Calculated properties

compound & space group & functional & remark & calculated E$_{g}$ sampled on the k-grid (possibly larger than the full-zone gap, set to 0 when less than 0.1 eV) [eV] \\
\hline
Ho2SmMn2Si7 & Amm2 & DFT-PBE & 4f levels left out & 0.00 \\
tetragonal C1 Mn3 Si1 & I4/mcm & DFT-PBE & - & 0.00 \\
orthorhombic Gd1 Rh1 Zn1 & Pnma & PBE+U & - & 0.00 \\
monoclinic Bi1 Co1 Li2 O4 & Cm & PBE+U & - & 0.00 \\
cubic Ga16 Hf6 Ni7 & Fm$\bar{3}$m & DFT-PBE & - & 0.00 \\
hexagonal Eu1 Li4 Lu3 Sn4 & P6$_{3}$mc & PBE+U & - & 0.00 \\
monoclinic Cs2 Mn6 O13 & C2/m & DFT-r2SCAN & - & 0.00 \\
tetragonal Ca3 Co1 F1 O4 & I4/mcm & PBE+U & - & 1.73 \\
Sr2CaCr2O7 & Cmcm & PBE+U & - & 1.04 \\
Mn2Pt3Si2 & Pbam & DFT-PBE & - & 0.00 \\
tetragonal Mn1 O6 Pb2 Ru1 & I4/m & DFT-r2SCAN & - & 0.00 \\
Ba3Mn2O5F2 & I4/mmm & PBE+U & - & 0.00 \\